* niobium at the coincidence-lattice interface between the (001) faces of Mo and TiN, one solute per 0.79 nm² of interface, lattice-matched at 8:9 surface cells with a 45° twist, mismatch strain of -0.7% and -0.7% taken up by TiN: r2SCAN (remark: not checked against measurements; an idealized interface, with no sites tried inside the TiN; may not be fully relaxed) fracture-surface segregation energy of a solute from a substitutional site in bulk Mo to the TiN fracture surface, negative if bound 3.98 eV
* Cl at the [1-10] Σ19 (116) symmetric tilt grain boundary in bcc Mo, solute concentration at the boundary of 1 atom/0.61 nm²: r2SCAN (remark: not checked against measurements) E<sub>seg</sub>^FS (substitutional site in bulk Mo → most stable site on either fracture surface, negative = bound) -6.55 eV